| crystal | symmetry | method | formation energy [eV atom⁻¹] |
|---|---|---|---|
| Ta4InTe4Se4 | F-43m | DFT (r2SCAN) | -0.65 |